DFT results

Q: What does PBEsol give for Hf$_{3}$Co$_{8}$Cu [R3m, rhombohedral]?
A: The atomic volume is 12.5 Å3/atom.

Q: What does PET-OMAD-S (machine-learned potential) give for strontium metatantalate [P4/mmm, tetragonal] (-1% biaxial strain in the (001) plane)?
A: The E(ε) − E(0) is 3.805 meV atom⁻¹ and the mean in-plane normal stress in the tension-positive convention is -4.537 GPa.

Task: estimate the PET-OMat-S (machine-learned potential) result for HfMnCoPt [Pmmm].
Answer: softest optical mode frequency at q = 0 (negative if unstable) 104.4 1/cm

Q: What does PET-OMat-S (machine-learned potential) give for LiZnCdGaSe$_{4}$ [I$\bar{4}$, tetragonal] (+2.25% biaxial strain in the (110) plane)?
A: The atomic volume is 26.0 Å3/atom.

Q: What does rMS-RPBEl give for BeAs$_{2}$ [C2/c, monoclinic] (+1.6% biaxial strain in the (001) plane)?
A: The calculated E$_{g}$^dir is 0.572 eV.

Q: What does HSEsol give for Ti$_{2}$IrGa$_{3}$ [R$\bar{3}$m, rhombohedral] (on the lattice of Hf2IrGa3)?
A: The density of states within about 0.2 eV of the Fermi energy is 0.435 states/eV per atom.

Task: estimate the PET-OMat-S (machine-learned potential) result for Cu$_{5}$Rh$_{7}$ [P3m1, trigonal].
Answer: elastic constant C$_{44}$ 54.71 GPa, Poisson's ratio ν$_{H}$ in the Hill approximation 0.326, longitudinal sound velocity v$_{l}$ (polycrystalline) 5.221 km s⁻¹, transverse elastic wave velocity in the polycrystal 2.651 km s⁻¹ and θ$_{D}$ from the mean sound velocity 372.9 K

Q: What does WC give for Dy2Pt5Si2 [P4/mmm]?
A: The spin polarisation in the vicinity of the Fermi level is -90.81 % and the largest on-site spin moment is 4.858 μ_B.